DFT results

According to r2SCAN, Fe6Ta4TiSb5 (space group I-4) has an incompressibility of 178 GPa.
According to r2SCAN, Tc2MoTa2 (space group Cmmm) has an incompressibility of 272 GPa.
At the r2SCAN level, Nb2Mo2SiC3 (space group P63/mmc) shows an incompressibility of 264 GPa.
According to r2SCAN, Mg2IrTcO6 (space group Pc) has an incompressibility of 207 GPa.
According to r2SCAN, ScGa2RhO6 (space group P-3m1) has an incompressibility of 216 GPa.
At the r2SCAN level, MoBe2O4 (space group Pnma) shows an incompressibility of 101 GPa.
According to r²SCAN+U, MnBa2O4 (space group I4/mmm) has an incompressibility of 109 GPa.
According to r2SCAN, NdZn2Ge2 (space group I4/mmm) has an incompressibility of 82 GPa.
At the r²SCAN+rVV10 level, PbCs2Te4 (space group Pnma) shows an incompressibility of 17 GPa.
According to r²SCAN+rVV10, Bi3SbS6 (space group R-3m) has an incompressibility of 36 GPa.
According to r2SCAN, PbK4Ge3 (space group I-4) has an incompressibility of 16 GPa.
Experimentally, Fe2O3 (haematite, R-3c) has a bulk modulus of 222 GPa (298 K, isothermal, K' fixed at 4.53, X-ray diffraction). At the r²SCAN+U level, diiron trioxide (space group I4_1/amd) shows an incompressibility of 157 GPa.
According to PBEsol, Ni4La7SrSe8S8 (space group Cm) has an incompressibility of 81 GPa.
At the r2SCAN level, BP3O6N2 (space group P1) shows an incompressibility of 61 GPa.
At the r²SCAN+rVV10 level, NaBiSe2 (space group C2/c) shows an incompressibility of 27 GPa.
According to r2SCAN, tolbachite (CuCl2) (space group C2/m) has an incompressibility of 15 GPa.